LDA run on hafnium-doped wurtzite ZnO (2.08% of the cation sites) with 2.08% compensating cation vacancies, stress-free, one quasi-random Zn46HfO48 cell, uniform polarization reversal through the layered hexagonal structure (remark: not checked against measurements) finished: ΔEsw (switching barrier) = 91.0 meV per formula unit, energy difference between the reversed and initial states at fixed dopant positions = 0.1 meV per formula unit, c-axis spontaneous polarization, half the polarization change on switching = 83.3 μC/cm2
r2SCAN with HSE06 band edges run on zinc-blende gallium phosphide [F-43m], Cr incorporated on the Ga sublattice, in the growth that favours it most, with chemical potentials relative to the elements of -0.19 eV for Cr and -0.08 eV for Ga (remark: not checked against measurements) finished: defect formation energy ΔHD,q (q = +1, EF = EV) = 1.02 eV, defect formation energy ΔHD,q (q = 0, EF = EV) = 1.50 eV, defect formation energy ΔHD,q (q = -1, EF = EV) = 2.71 eV, defect formation energy ΔHD,q (q = -2, EF = EV) = 4.69 eV, formation energy (EF = Eg/2) = 1.50 eV
TASK on r2SCAN geometries run on AlSb (F-43m) with Ge replacing 1.56% of the Sb atoms (2.7×10²⁰ cm⁻³), periodic array of neutral dopants, at the undoped r2SCAN+rVV10 lattice, no spin-orbit coupling (remark: not checked against measurements) finished: hole Fermi energy Ev − EF of the undoped host at equal hole density in the rigid-band approximation = 0.115 eV, rigid-band density of states at the Fermi level of the undoped host at the same hole concentration = 3.5e+21 per eV per cm³
optB88-vdW//rev-vdW-DF2 run on reaction SiCl4* → SiCl3* + Cl* on Si-terminated PtSi(011) (axes b < a < c) precovered with 5.1 Cl per nm², 1.58 nm² cell (remark: the same calculation in rev-vdW-DF2 missed its lab check on clean surfaces' barriers; the barrier may be too high, as the path starts above the reactants' lowest state; the layer rearranges into a higher form than its reference, and a lower one may exist) finished: forward barrier Ea,fwd, referenced to the adsorbed reactant = 1.84 eV, ETS − E(gas-phase reactant) = 1.46 eV, ETS(covered) − ETS(clean), both relative to the gas phase = 1.42 eV
ωB97M-V//PBE0-D3(BJ) run on gas-phase reaction MoHCl3(NCMe)2 → MoCl2(NCMe)2 + HCl, NCMe: acetonitrile (remark: not checked against measurements) finished: ΔrG (500 K, 1 bar) = 2 kJ/mol, ΔrG (700 K, 1 bar) = -29 kJ/mol
r2SCAN run on (Zn, Hf)-codoped w-AlN with Zn on 8.33% and Hf on 8.33% of cation sites, (0001) film at +2% biaxial strain, one quasi-random Al40Zn4Hf4N48 cell, uniform polarization reversal through the layered hexagonal structure (remark: not checked against measurements) finished: ΔEsw (switching barrier) = 236.0 meV per formula unit, energy difference between the reversed and initial states at fixed dopant positions = -0.1 meV per formula unit, c-axis spontaneous polarization, half the polarization change on switching = 115.4 μC/cm2
HSE06 run on HfO2 [Pca21], Sc on Hf's site next to Zr on Hf's site, charge 0, spin 1/2, about C1 symmetry, nucleus: Hf with 7 O at 2.02 to 2.25 Å, 2.25 Å from the atom with the most spin (remark: the electron may be partly the host's own; the isotropic part lacks core polarization) finished: ¹⁷⁷Hf Fermi contact hyperfine interaction = -14.9 MHz, ¹⁷⁷Hf anisotropic hyperfine parameter b (A∥ = a + 2b) = -0.72 MHz
r2SCAN ΔSCF on r2SCAN+rVV10 geometries run on bare (100)-oriented silicon surface with asymmetric dimers in a primitive (2×2) pattern, Cl atom (in Cl3Mo; bonded to Mo, and to Si of the surface; one of 2 alike) of reacted MoCl5 (split into Cl3Mo (on Si) and 2 × Cl (on Si)), coverage 0.85 per nm² (remark: not checked against measurements; other products may be lower) finished: EB(Cl 2p3/2) − EB(Cl 2p3/2, Cl bonded to H in HCl gas) = -3.38 eV, initial-state component of the Cl 2p3/2 binding energy shift with respect to Cl bound to H in gaseous HCl = 0.41 eV, final-state contribution to the Cl 2p3/2 core-level shift relative to Cl bonded to H in gas-phase HCl = -3.79 eV
rev-vdW-DF2 run on the reaction Al(CH3)3* → Al(CH3)2* + CH3* on Al/Rh-terminated RhAl(110) precovered with 3.0 CH2CHCH2 per nm², 1.01 nm² cell (remark: this method missed its lab check on clean surfaces' barriers; the barrier may be too high, as the path starts above the reactants' lowest state; the saddle has no imaginary mode on a rigid slab; the layer rearranges into a higher form than its reference, and a lower one may exist; the clean surface's value is doubtful) finished: ETS(covered) − ETS(clean), both relative to the gas phase = 1.15 eV
LAK on r2SCAN geometries run on a-Ga2O3, O atom (bonded to 3 Ga at 1.80 to 1.95 Å), defect-free, quenched sample 7 (remark: such values missed their lab check; a learned potential made the glass; the sign means little, as η is near 1) finished: ¹⁷O quadrupole coupling constant (C_Q) = 4.51 MHz
LAK on r2SCAN geometries run on amorphous In-Ga-Zn oxide (In:Ga:Zn = 2:1:3), O atom (bonded to 3 In and 1 Zn at 2.01 to 2.26 Å), defect-free, quenched sample 3 (remark: such values missed their lab check; a learned potential made the glass) finished: ¹⁷O quadrupole coupling constant (C_Q) = 2.08 MHz
DD-PBE0 on HSE06 geometries run on w-aluminum nitride, Sn incorporated on the Al sublattice, charge 0, spin 1/2, about Cs symmetry, nucleus: Al with 4 N at 1.88 to 1.91 Å, 3.0 Å from the atom with the most spin, mean of 2 alike (remark: this charge is never the stable one) finished: ²⁷Al CQ = -2.24 MHz, net spin within the atom's Voronoi cell = 0.026 electrons
r2SCAN run on amorphous oxide with a metal composition of In:Ga:Zn = 1:4:1, O atom (bonded to 1 In and 2 Ga; 2.90 Å from the defect) at an O vacancy with one H 2.5 Å away (charge +1; as H on metal; the missing O was bonded to 3 Ga; the metals nearest to the vacant site are Ga at 1.8 Å, Ga at 2.2 Å, Ga at 2.3 Å, Zn at 2.8 Å and Ga at 3.1 Å) (remark: not checked against measurements; a learned potential made the glass; without the cell's charged background, about 0.2 eV higher per unit of positive charge; with the core hole its sign may differ) finished: initial-state O 1s binding energy relative to the average for oxygen in the defect-free film = -0.47 eV, initial-state ΔBE(O 1s) vs. the same atom without the defect = 0.19 eV
r2SCAN run on amorphous oxide with a metal composition of In:Ga:Zn = 5:1:3, Zn atom (bonded to 4 O; 3.89 Å from the defect) at an O vacancy holding one H (charge -1; as H on metal; the missing O was bonded to 3 In and 1 Zn; nearest metals In at 1.6 Å, In at 2.0 Å, Zn at 2.1 Å, In at 2.7 Å and In at 3.4 Å) (remark: such values missed their lab check; a learned potential made the glass; it may ionize in a larger cell; metals trap two of the electrons, and in HSE06 such forms are almost never as stable as charge +1) finished: C_Q(⁶⁷Zn) = 18.4 MHz, asymmetry parameter of the nuclear quadrupole interaction = 0.10
r2SCAN with a full core hole run on amorphous oxide with a metal composition of In:Ga:Zn = 10:1:1, O atom (neighbours In at 2.01 Å (which has 5 O), In at 2.08 Å (6 O); 3.85 Å from the defect) at an O vacancy (charge +2; the missing O was bonded to 2 In and 1 Ga; nearest metals Ga at 1.3 Å, In at 2.4 Å, In at 2.5 Å, Zn at 2.9 Å and In at 3.3 Å), 1 eV broadening, energy scale calibrated to ZnO's measured peak (remark: such values missed their lab check; a learned potential made the glass; includes a lasting rearrangement of the glass) finished: O K-edge absorption onset at a cross section of 0.25 Mb = 530.18 eV, spectral centroid Ec of the oxygen K-edge absorption in the range 528 to 548 eV = 538.20 eV, O K-edge XAS peak position (1st of 4 peaks) = 532.8 eV, photon energy of O K-edge absorption peak 2 of 4 = 535.0 eV, energy position of peak 3 of 4 in the O K-edge absorption spectrum = 541.5 eV, O K-edge XAS peak position (4th of 4 peaks) = 545.0 eV
HSE06 run on 4H-silicon carbide, N incorporated on the C sublattice next to N incorporated on the C sublattice, in its lowest form at each charge (remark: not checked against measurements) finished: relaxation volume in charge state 0 = -0.7 Å^3, biaxial strain coefficient of the formation energy, (001) plane, tensile strain positive, charge state q = 0 = -64 meV/%, rate of change of the formation energy with uniaxial-stress tensile strain along [100], q = 0, lowest value over orientations = -62 meV/%, maximum ∂E_form/∂ε over orientations, uniaxial tension along [100] with lateral relaxation, charge state 0 = 49 meV/%